We ran LDA on Cs2SeF2Cl4 (space group I4/mmm, tetragonal) and found that its formation enthalpy is -1.96 eV/atom.
We ran MACE-MPA-0 (machine-learned potential) on Fe2AsPTe2 (space group P-1) and found that its formation enthalpy is -0.26 eV/atom.
When HfZrIn (space group P4/nmm, tetragonal) is calculated with r²SCAN, the formation enthalpy is -0.20 eV/atom.
When Sc2CuAl (space group P4/mmm, tetragonal) is calculated with PBEsol, the formation enthalpy is -0.38 eV/atom.
We ran PBEsol on Y4SbS3 (space group Cmmm, orthorhombic) and found that its formation enthalpy is -1.87 eV/atom.
We ran PBEsol on CdN6 (space group C2, monoclinic) and found that its formation enthalpy is 0.41 eV/atom. Experiment gives CdN6 (Pbca) a formation enthalpy of 107.8 kcal/mol, or 0.6678 eV/atom (298 K).
We ran PBEsol on In4PBiSb2 (space group Amm2, orthorhombic) and found that its formation enthalpy is -0.03 eV/atom.
When NaAg2Cl3 (space group I4/mmm, tetragonal) is calculated with MS0, the formation enthalpy is -0.94 eV/atom.
We ran PET-OMat-S (machine-learned potential) on dimanganese boride (Mn2B) (space group I4/mcm, tetragonal) and found that its formation enthalpy is -0.43 eV/atom. When it is measured, the formation enthalpy is -91.6 kJ/mol (tetragonal, 298 K).
We ran SevenNet-l3i5 (machine-learned potential) on Cs2PbF2Cl2 (space group I4/mmm, tetragonal) and found that its formation enthalpy is -2.19 eV/atom.
We ran HSE06 on In2GaAlSb2As2 (space group P1, triclinic) and found that its formation enthalpy is -0.33 eV/atom.
When Sc2GeSe4 (space group R-3m) is calculated with SCAN (remark: doubtful: it includes the strain energy of another functional's geometry), the formation enthalpy is -0.71 eV/atom.